Calculated properties

Q: What does GGA-PBEsol give for the band of the bend of OH bonded to Si (the higher in wavenumber of 2 such; one mode per cell) at the reacting site after the step O-H* + SiMe3(OMe) → O-SiMe2(OMe)* + CH4 on a-SiO₂ terminated by OH at an areal density of 4.1 nm⁻² (1.5 nm² supercell) (remark: not checked against measurements; one small patch, and a learned potential made the glass; the product may have lower forms)?
A: The IR band intensity per simulation cell (electric field along the surface normal) is 28 km/mol.

Task: estimate the GGA-PBEsol result for the band of the symmetric In-O stretch of OH bonded to In and Zr (mixed with the Zr-O stretch of OH bonded to In and Zr; antisymmetric Zn-O stretch of O bonded to two Zn and Zr; one mode per cell) at the reacting site after the step O-ZrCl3* + H2O → O-ZrCl2(OH)* + HCl (earlier: ZrCl4 binds at O-H and loses Cl as HCl) on a-InGaZnO₄ terminated by OH at an areal density of 6.9 nm⁻² (1.2 nm² supercell) (remark: not checked against measurements; one small patch, and a learned potential made the glass; other bonds also changed, which the equation doesn't show; the product may have lower forms; less sure, as it couples to atoms that were held; rough, from few k-points).
Answer: I_IR per cell (in-plane, x + y) 230 km/mol

Task: estimate the r2SCAN+rVV10 result for the band of the Si-H stretch of SiH bonded to three Si (one mode per cell) at the reacting site after the step AsH3(g) → AsH2* + H* (at an adatom and the nearest rest atom (bare Si and bare Si)) on clean Si(111) 2×2 adatom reconstruction (1.5 nm² supercell) (remark: not checked against measurements; the product may have lower forms).
Answer: IR band intensity per simulation cell (electric field along the surface normal) 6.7 km/mol

Q: What does GGA-PBEsol give for the band of the N-H stretch of hydrogen-bonded NH bonded to two Si (one mode per cell) at the reacting site before the step O-H* + SiMe3(NMe2) → O-SiMe3* + HNMe2 on β-Si₃N₄(0001) with OH and NH coverages of 6.0 and 6.0 nm⁻² (1.5 nm² supercell) (remark: not checked against measurements)?
A: The IR band intensity per simulation cell (electric field along the surface normal) is 6.7 km/mol.

Q: What does GGA-PBEsol give for the band of the Hf-O stretch of OH bonded to three Hf (the lower in wavenumber of 2 such; one mode per cell) at the reacting site before the step O-H* + O-HfCl3* → (O)2HfCl2* + HCl (earlier: HfCl4 binds at O-H and loses Cl as HCl; one surface proton had also moved) on hydroxylated (001) face of monoclinic-phase HfO₂ with bridge-bonded OH at an areal density of 7.6 nm⁻² (1.1 nm² supercell) (remark: not checked against measurements; less sure, as it couples to atoms that were held)?
A: The IR band intensity per simulation cell (electric field along the surface normal) is 8.3 km/mol.